{"formula": "PbSrTi2O6", "sg": "P4mm", "case": "-1.5% uniaxial strain along [110]", "xc": "DFT-PBEsol", "energy relative to the unstrained cell [meV/atom]": 2.249, "uniaxial stress, positive in tension [GPa]": -3.863}
{"formula": "ZnMg3O4", "sg": "P4/mmm, No. 123", "case": "-3.6% [001] uniaxial strain", "xc": "vdW-DF-cx", "energy relative to the unstrained cell [meV/atom]": 10.72, "uniaxial stress, positive in tension [GPa]": -10.52}
{"formula": "rock-salt MgO", "case": "+1.2% isotropic strain within the (001) plane", "xc": "SCAN", "energy relative to the unstrained cell [meV/atom]": 2.755, "mean in-plane stress, positive in tension [GPa]": 3.842}
{"formula": "Zn3Hg2SeTe4", "sg": "Imm2, No. 44", "case": "+3% (001) biaxial strain, out-of-plane dimension fixed", "xc": "Stillinger-Weber (force field)", "energy relative to the unstrained cell [meV/atom]": 17.56, "mean in-plane stress, positive in tension [GPa]": 3.103}
{"formula": "rutile-type CoF2", "case": "-4.5% (001) biaxial strain, out-of-plane dimension fixed", "xc": "PET-OMat-S (machine-learned potential)", "energy relative to the unstrained cell [meV/atom]": 35.40, "mean in-plane stress, positive in tension [GPa]": -11.54}
{"formula": "hexagonal-diamond Ge", "case": "+1.6% [11-20] uniaxial strain", "xc": "Tersoff (force field)", "energy relative to the unstrained cell [meV/atom]": 2.630, "uniaxial stress, positive in tension [GPa]": 2.296}
{"formula": "Ga4P2AsSb", "sg": "Amm2, No. 38", "case": "-1.5% [100] uniaxial strain", "xc": "DFT-PBE", "energy relative to the unstrained cell [meV/atom]": 1.872, "uniaxial stress, positive in tension [GPa]": -1.671}
{"formula": "MoSTe", "case": "two-dimensional crystal, biaxially strained in plane by +1%", "xc": "DFT (r2SCAN)", "energy relative to the unstrained cell [meV/atom]": 2.468, "mean in-plane stress, positive in tension [N/m]": 1.305}
{"formula": "Li4Cl3Br", "sg": "C2/m, No. 12", "case": "+2.4% isotropic strain within the (010) plane", "xc": "DFT-PBEsol", "energy relative to the unstrained cell [meV/atom]": 3.790, "mean in-plane stress, positive in tension [GPa]": 1.560}
{"formula": "GaInSeTe", "sg": "Ima2, No. 46", "case": "+2% (001) biaxial strain, out-of-plane dimension fixed", "xc": "DFT-PBEsol", "energy relative to the unstrained cell [meV/atom]": 4.709, "mean in-plane stress, positive in tension [GPa]": 1.427}
{"formula": "MnCoSn2O6", "sg": "R3", "case": "+1.5% biaxial strain in the (0001) plane", "xc": "CHGNet 0.3.0 (machine-learned potential)", "remark": "not the ground state", "energy relative to the unstrained cell [meV/atom]": 2.986, "mean in-plane stress, positive in tension [GPa]": 2.675}
{"formula": "GaInPAs", "sg": "Cm, No. 8", "case": "-1.5% isotropic strain within the (001) plane", "xc": "DFT-PBE", "energy relative to the unstrained cell [meV/atom]": 4.073, "mean in-plane stress, positive in tension [GPa]": -1.711}
{"formula": "Co5Ru", "sg": "P-3m1, No. 164", "case": "-1.2% isotropic strain within the (0001) plane", "xc": "SevenNet-l3i5 (machine-learned potential)", "energy relative to the unstrained cell [meV/atom]": 4.698, "mean in-plane stress, positive in tension [GPa]": -5.449}
{"formula": "NiCo5Fe6", "sg": "Cmmm, No. 65", "case": "+1% isotropic strain within the (001) plane", "xc": "CHGNet 0.3.0 (machine-learned potential)", "remark": "doubtful: it relaxed to a cell whose proportions differ from the given one's by over 8%", "energy relative to the unstrained cell [meV/atom]": 1.055, "mean in-plane stress, positive in tension [GPa]": 1.468}
{"formula": "GaLaBaO4", "sg": "I4mm, No. 107", "case": "+1.5% [001] uniaxial strain", "xc": "DFT-PBE", "energy relative to the unstrained cell [meV/atom]": 0.102}
{"formula": "ZnCdO2", "sg": "R3m, No. 160", "case": "+3% isotropic strain within the (10-10) plane", "xc": "DFT (LDA)", "energy relative to the unstrained cell [meV/atom]": 11.22, "mean in-plane stress, positive in tension [GPa]": 4.544}
{"formula": "NbTi3O8", "sg": "C2/m", "case": "-3% biaxial strain in the (001) plane", "xc": "PET-OMat-S (machine-learned potential)", "energy relative to the unstrained cell [meV/atom]": 18.58, "mean in-plane stress, positive in tension [GPa]": -8.885}
{"formula": "CuPt-ordered In2PAs", "case": "+1.5% isotropic strain within the (10-10) plane", "xc": "PET-OMAD-S (machine-learned potential)", "energy relative to the unstrained cell [meV/atom]": 3.940, "mean in-plane stress, positive in tension [GPa]": 1.564}
{"formula": "TiHfSr2O6", "sg": "Pmm2, No. 25", "case": "+3% isotropic strain within the (100) plane", "xc": "PET-OMat-S (machine-learned potential)", "energy relative to the unstrained cell [meV/atom]": 16.72, "mean in-plane stress, positive in tension [GPa]": 5.984}
{"formula": "AlGa4InP6", "sg": "R3, No. 146", "case": "+2% (0001) biaxial strain, out-of-plane dimension fixed", "xc": "r2SCAN+D3(BJ)", "energy relative to the unstrained cell [meV/atom]": 10.63, "mean in-plane stress, positive in tension [GPa]": 3.936}
{"formula": "AlGa2N3", "sg": "P3m1, No. 156", "case": "-0.5% isotropic strain within the (0001) plane", "xc": "MACE-MPA-0 (machine-learned potential)", "energy relative to the unstrained cell [meV/atom]": 0.717, "mean in-plane stress, positive in tension [GPa]": -2.040}
{"formula": "CdGeSb2Se5", "sg": "P3m1, No. 156", "case": "-0.5% isotropic strain within the (0001) plane", "xc": "rev-vdW-DF2", "energy relative to the unstrained cell [meV/atom]": 0.443, "mean in-plane stress, positive in tension [GPa]": -0.453}
{"formula": "Sn2PbSrO6", "sg": "Amm2, No. 38", "case": "+3% [010] uniaxial strain", "xc": "DFT-PBE", "energy relative to the unstrained cell [meV/atom]": 6.184, "uniaxial stress, positive in tension [GPa]": 4.715}
{"formula": "Ti2ZrHfSe8", "sg": "Pmm2, No. 25", "case": "-2% isotropic strain within the (001) plane", "xc": "CHGNet 0.3.0 (machine-learned potential)", "energy relative to the unstrained cell [meV/atom]": 6.433, "mean in-plane stress, positive in tension [GPa]": -2.150}
{"formula": "FeHfSe", "sg": "F-43m, No. 216", "case": "+1.2% [111] uniaxial strain", "xc": "PET-OMAD-S (machine-learned potential)", "energy relative to the unstrained cell [meV/atom]": 0.970, "uniaxial stress, positive in tension [GPa]": 1.584}
{"formula": "ZrTiGe2Si2", "sg": "F222", "case": "+0.75% biaxial strain in the (001) plane", "xc": "PET-OMat-S (machine-learned potential)", "energy relative to the unstrained cell [meV/atom]": 1.268, "mean in-plane stress, positive in tension [GPa]": 1.649}
{"formula": "Mg2KRbF6", "sg": "P4/mmm, No. 123", "case": "-2.4% (001) biaxial strain, out-of-plane dimension fixed", "xc": "PET-OMat-S (machine-learned potential)", "energy relative to the unstrained cell [meV/atom]": 8.392, "mean in-plane stress, positive in tension [GPa]": -4.387}
{"formula": "PbGe3Si2N8", "sg": "Pm, No. 6", "case": "[010] axis strained by -3.6%, remaining dimensions unchanged", "xc": "PET-MAD-S 1.6 (machine-learned potential)", "energy relative to the unstrained cell [meV/atom]": 21.04, "uniaxial stress, positive in tension [GPa]": -15.62}
{"formula": "Ge3Si3N8", "sg": "C2, No. 5", "case": "[001] axis strained by -3%, remaining dimensions unchanged", "xc": "DFT-PBEsol", "energy relative to the unstrained cell [meV/atom]": 9.971, "uniaxial stress, positive in tension [GPa]": -10.03}
{"formula": "NbAlO4", "sg": "Pnc2, No. 30", "case": "-1.5% isotropic strain within the (100) plane", "xc": "DFT-PBEsol", "energy relative to the unstrained cell [meV/atom]": 5.957, "mean in-plane stress, positive in tension [GPa]": -6.303}
{"formula": "Mo4S7Se", "sg": "P3m1, No. 156", "case": "-4.5% isotropic strain within the (0001) plane", "xc": "PBE+D3(BJ)", "energy relative to the unstrained cell [meV/atom]": 68.05, "mean in-plane stress, positive in tension [GPa]": -14.65}
{"formula": "MnMg3O4", "sg": "C2/m, No. 12", "case": "-0.75% [001] uniaxial strain", "xc": "PET-OMat-S (machine-learned potential)", "energy relative to the unstrained cell [meV/atom]": 0.423, "uniaxial stress, positive in tension [GPa]": -1.832}